compound & space group & system & theory & remark & slope of the defect formation energy versus biaxial strain in the (001) plane (tensile positive) for charge state 0 [meV/%] & strain coefficient of the formation energy for uniaxial stress along [100], tension positive, charge state q = 0 [meV/%] \\
\hline
θ-Al2O3 & C2/m & Mg on Al's site, in its lowest form at each charge & HSEsol & the supercell may bias an open shell's anisotropy; not checked against measurements & -118 & -24 \\